Mg3Zn2O5 (space group R-3m), at 4 GPa / DFT-LDA / hole mass (harmonic mean over directions): 1.157 m_e
trigonal Zn₂MgSe₃ (space group P3m1, no. 156) / PBEsol+D3 / hole mass (harmonic mean over directions): 0.283 m_e
orthorhombic GaLaO₃ (space group Imma, no. 74) / DFT (PBE) (remark: doubtful) / hole mass (harmonic mean over directions): 1.536 m_e
rhombohedral InBPSb (space group R3m, no. 160) / DFT (PBEsol) / hole mass (harmonic mean over directions): 0.152 m_e / shear modulus (Hill average): 46.25 GPa / Young's modulus (Hill average): 115.6 GPa / elastic constant C11: 141.9 GPa / elastic constant C12: 41.02 GPa